Simulation summary

Task: estimate the DFT (r2SCAN) result for Heusler ScCu₂Ga.
Answer: calculated band gap 0.00 eV

Q: What does vdW-DF2 give for YZrCu₂Ga₂ (11-20) (space group P-6m2, hexagonal) (8.5 Å thin film)?
A: The work function is 4.35 eV.

Task: estimate the DFT (r2SCAN) result for LiSnAs (space group R-3m, rhombohedral).
Answer: formation energy -0.44 eV/atom

Q: What does r2SCAN+SOC give for TiW₃ (010) (space group Immm, orthorhombic) (6.6 Å thin film)?
A: The calculated band gap is 0.00 eV.